- reactant complex of the gas-phase ligand exchange AlHF2 + AlH3 → AlH2F + AlH2F, spin multiplicity 1: ωB97X-D3(BJ) Al-F bond length (bond that breaks during the reaction) 1.65 Å, aluminum-fluorine bond order from Mayer analysis for the bond that the reaction breaks 1.12, Al-H bond length (bond that breaks during the reaction) 1.75 Å, aluminum-hydrogen bond order from Mayer analysis for the bond that the reaction breaks 0.46, Al–H distance (bond formed in the reaction) 1.71 Å, bond order (Mayer) of the Al–H bond formed on going from reactants to products 0.49